1. Ir$_{4}$Ti (C2/m), (11$\bar{2}$)-oriented surface: r2SCAN meta-GGA work function 5.09 eV
2. Cr3Si-type AlNb$_{3}$, (321)-oriented surface: r2SCAN+rVV10 work function 3.86 eV
3. La2Sb (I4/mmm), (112) surface: r2SCAN meta-GGA work function 2.99 eV
4. BiRhLa$_{3}$ (Pnma), (101)-oriented surface: r2SCAN+rVV10 work function 2.68 eV
5. BiRhCa (Pnma), (201)-oriented surface: r2SCAN+rVV10 work function 3.42 eV
6. Sc3Sb2Se (Immm), (010) surface: r2SCAN meta-GGA work function 3.54 eV
7. IrTi (Cmmm), (111)-oriented surface: r2SCAN meta-GGA work function 4.03 eV
8. PtKSb$_{2}$ (Cmcm), (100)-oriented surface: r2SCAN+rVV10 work function 3.47 eV